| Compound | Space group | Functional | Long-time d-shell moment in the paramagnet (maximum over sites) [μB] | max. instantaneous d moment [μB] |
|---|---|---|---|---|
| cubic Cu3 Ni1 Te4 | P-43m, No. 215 | PBEsol+DMFT | 0.165 | 1.029 |